Calculated properties

non-crystalline Si2N2O, reaction Si-N + HF → Si-F + H-N of one molecule with one Si-N bond, breaking one 1.75 Å bond, chosen for its low saddle-point energy, between an attacked Si with 4 N ligands and a leaving N linking 3 Si at 115° and 154° to the bond by PBE0-D3(BJ) on r2SCAN+rVV10 geometries (remark: the same calculation in r2SCAN+rVV10 missed its lab check on reaction energies; a learned potential made the glass; the attacked bond doesn't fully break) -> reaction energy (from the free gas and the empty glass, negative if favourable) -0.15 eV
gaseous Ti(NMe2)(OH)2, name: (dimethylamido)dihydroxotitanium by PBE0-D3(BJ)//ωB97X-D3(BJ) (remark: not checked against measurements; a ground state's spin is unsure) -> adiabatic electron affinity -0.05 eV, anion vertical detachment energy 0.45 eV
gas-phase reaction Rh(thd)(cod) + H2 → RhH(cod) + Hthd, cod: 1,5-cyclooctadiene, thd: 2,2,6,6-tetramethyl-3,5-heptanedionato by transition-state theory on PBE0-D3(BJ) (remark: not checked against measurements; the saddle lies below the separated products; oxidative addition wasn't searched) -> log10 of the rate per molecule in s⁻¹ under 100 Pa of the co-reactant (200 °C) -6.8, log10 of the rate per molecule in s⁻¹ under 100 Pa of the co-reactant (300 °C) -4.9, log10 of the rate per molecule in s⁻¹ under 100 Pa of the co-reactant (400 °C) -3.5
the Si adatom on Si-terminated MnP-type PdSi(011), ideal cut, lowest-energy termination by PBEsol + transition-state theory with r2SCAN vibrations (remark: the same calculation in r2SCAN missed its lab check on pure metals' adatoms; this ideal face wouldn't be stable in equilibrium) -> log10 of the defect's own diffusion coefficient in cm²/s at 300 °C (along [100]) -6.8, log10 of the surface mass-transport diffusivity δD in cm³/s at 100 °C (along [100], stoichiometric crystal) -20.6, log10 of the surface mass-transport diffusivity δD in cm³/s at 300 °C (along [100], stoichiometric crystal) -16.8, log10 of the surface mass-transport diffusivity δD in cm³/s at 400 °C (along [100], stoichiometric crystal) -15.8
otherwise H-covered 4H-SiC(000-1) with bilayer steps, reaction NH3(g) → NH2* + H* (dissociative adsorption; NH2 goes to the Si atom and H to the C atom) at an atom of a step's edge and a top atom bonded to it (bare Si and bare C), 2.62 nm² cell by transition-state theory on HSE06-D3(BJ)//r2SCAN+rVV10 (remark: r2SCAN+rVV10 missed its lab check on barriers) -> log10 of the rate of crossing the barrier in s⁻¹ (from the gas at 1 Torr, per free site, 1600 °C) 4.8, log10 of the rate constant of crossing the barrier in s⁻¹ (from the adsorbed state, 1100 °C) 11.3, log10 of the rate constant of crossing the barrier in s⁻¹ (from the adsorbed state, 1350 °C) 11.6, log10 of the rate constant of crossing the barrier in s⁻¹ (from the adsorbed state, 1600 °C) 11.8
bond-breaking step that turns adsorbed CH2N into adsorbed HCN plus hydrogen adatom on Al/Sc-terminated Al3Sc(111) by rev-vdW-DF2 (remark: this method missed its lab check) -> activation barrier from the adsorbed reactant 1.00 eV
an extra Li atom in amorphous Si2N2O, charge +1, Fermi level at mid-gap, mean over cells' lowest sites by PBEsol on r2SCAN geometries (remark: not checked against measurements; a learned potential made the glass; the guest binds to a flaw of the glass in some cells) -> solution energy (against bulk Li) -1.51 eV, solution energy (against a free Li atom) -3.19 eV
the gas-phase dissociation (CH2SiCl2)2⁺ → C2H4Cl3Si2⁺ (SMILES Cl[Si]1C[Si](Cl)(Cl)C1) (rearranged) + Cl, parent molecule: 1,1,3,3-tetrachloro-1,3-disilacyclobutane by ωB97M-V//ωB97X-D3(BJ) (remark: not checked against measurements) -> dissociation energy at 0 K 2.16 eV
Ru(0001) with no preadsorbed species, band of the Al-Cl stretch of Cl bonded to Al and Ru (one mode per cell) at the reacting site after the step AlCl3 → AlCl2* + Cl*, simulation cell of 1.0 nm² by r2SCAN+rVV10 (remark: such values missed their lab check in r2SCAN+rVV10; the product may have lower forms) -> harmonic wavenumber 353 cm-1
Cu2O(100) surface bearing 5.6 bridging OH groups per nm², representing the native oxide of copper, reaction O-H* + RuO4 → O-RuO3(OH)*, supercell area of 1.43 nm² by r2SCAN+rVV10 (remark: this method missed its lab check on barriers; a lower path may exist; a structure isn't fully relaxed; the path was followed in a higher electronic state) -> transition-state energy (relative to the separated reactants) -1.33 eV
Ru in place of one Ir atom 2.2 Å below the stepped Ir(211) surface by RPBE on rescaled rev-vdW-DF2 geometries (remark: the same calculation in rev-vdW-DF2 missed its lab check on pure metals) -> substitution energy (Ru taken from solid Ru, Ir returned to solid Ir) -0.21 eV, segregation energy (from the like site 4.6 Å deep, negative if this site is favored) -0.04 eV
gaseous C2F5COF, name: pentafluoropropionyl fluoride by binary-encounter-Bethe (BEB) theory on Hartree-Fock orbitals with an ωB97M-V threshold -> peak total electron-impact ionization cross section 10.3 Å²
gas-phase silylation reaction Si(CH3)4 + Si2H6 → CH3Si(CH3)2SiH3 + SiH3CH3 by PBE0-D3(BJ)//ωB97X-D3(BJ) (remark: not checked against measurements) -> reaction enthalpy at 298 K 7.4 kJ/mol
two-atom system of uncharged Rh and Hg in free space, minimum-energy electronic state among those found by scalar-relativistic r2SCAN -> energy of the next electron configuration found above the lowest (2 Å apart) 0.02 eV, energy of the next electron configuration found above the lowest (2.2 Å apart) 0.19 eV, energy of the next electron configuration found above the lowest (2.4 Å apart) 0.10 eV, energy of the next electron configuration found above the lowest (2.6 Å apart) 0.04 eV
adsorbed aluminum cluster of 5 atoms on the clean Ti-terminated TiN(111) surface, lowest-energy structure found, unreacted with the surface by RPBE (remark: the same calculation in r2SCAN+rVV10 missed its lab check; a larger cell may hold a lower, longer shape; the program warned about an electronic state; the slab's magnetism may be an artefact) -> binding energy per atom against isolated adatoms (positive if bound) 0.51 eV, energy to detach one atom as an isolated adatom 0.94 eV
amorphous Al2O3 with 7.2 OH per nm², MoO2Cl2 adsorbed on a full inhibitor layer of butyltrihydroxysilane (bound by Si(nBu)(OH)3 + OH* → SiC4H11O3* + H2O; 3.6 per nm²), 1.11 nm² cell, gas at 10 Pa by transition-state theory on rev-vdW-DF2//r2SCAN+rVV10 (remark: not checked against measurements; one patch of a glass that a learned potential made; the slab has a lower form; with estimated vibrations) -> log10 of the equilibrium fractional coverage by the intact molecule, ignoring reactions (400 °C) -9.9
zinc-blende SiGe (space group F-43m), Se on Si's site, an ordered alloy, net spin 0 μB at charge +2 and 1 μB at charge +1 by HSE06 (remark: such values missed their lab check) -> emission width at 0 K (electron capture at charge +2) 0.07 eV, emission width at 0 K (hole capture at charge +1) 0.07 eV
amorphous InGaZnO4 of low density (4.75 g/cm³), O atom (bonded to 1 Ga and 2 Zn at 1.81 to 1.99 Å), defect-free, quenched sample 3 by LAK on r2SCAN geometries (remark: such values missed their lab check; a learned potential made the glass) -> quadrupole coupling C_Q of ¹⁷O 5.25 MHz
trigonal lithium metaniobate, La_Nb by r2SCAN with HSE06 band edges (remark: less sure for a partly filled d or f shell; an unsure finite-size correction; the host's gap is unsure) -> transition level above valence band (+4/+2) 1.14 eV, transition level below conduction band (+4/+2) 3.89 eV
bare (0001)-oriented cobalt surface, Cl atom (bonded to 3 Co of the surface) of reacted SiMe3Cl (split into C2H6Si (on Co), CH3 (on Co) and Cl (on Co)), θ = 1.19 nm⁻² by PBEsol ΔSCF on r2SCAN+rVV10 geometries (remark: its lab check passed, but had no case like this; other products may be lower) -> core-level Cl 2p3/2 binding energy (from the Fermi level, calibrated to one measured line) 198.79 eV
gas-phase dissociative electron attachment e⁻ + AlHMeCl → AlHMe⁻ + Cl by CCSD(T)//ωB97X-D3(BJ) (remark: not checked against measurements) -> thermochemical threshold energy at 0 K 4.22 eV
bond-breaking step that turns adsorbed AlH2 into adsorbed AlH plus hydrogen adatom on Al/Ir-terminated IrAl(110) by harmonic transition-state theory on rev-vdW-DF2 (remark: this method missed its lab check on barriers) -> log10 of the backward rate constant in s⁻¹ (300 °C, per site at unit coverages) 11.2
bare amorphous HfO2, reaction [C2H6N]* + HfCl4 → Cl* + [C2H6N]HfCl3* at a full inhibitor layer of (dimethylamino)trimethylsilane (bound by SiMe3(NMe2) → SiC3H9* + C2H6N*; 0.8 per nm²), 1.19 nm² cell by HSE06-D3(BJ)//r2SCAN+rVV10 (remark: not checked against measurements; one patch of a glass that a learned potential made; other bonds change too) -> reaction energy (from the separated reactants to the separated products) -0.28 eV
gas-phase protolysis Rh(C2H4)2(acac) + CH3OH → Rh(C2H4)2(CH3O) + Hacac, Hacac: acetylacetone (enol), acac: acetylacetonate by collision-limit rate theory on r2SCAN-D4//ωB97X-D3(BJ) (remark: the same calculation in ωB97M-V missed its lab check on rates; no saddle was found, and the real rate may be far lower) -> log10 of an upper bound on the rate constant in cm³ molecule⁻¹ s⁻¹ (100 °C, high-pressure limit) -25.0, log10 of an upper bound on the rate constant in cm³ molecule⁻¹ s⁻¹ (200 °C, high-pressure limit) -21.3, log10 of an upper bound on the rate constant in cm³ molecule⁻¹ s⁻¹ (300 °C, high-pressure limit) -18.8, log10 of an upper bound on the rate constant in cm³ molecule⁻¹ s⁻¹ (400 °C, high-pressure limit) -17.1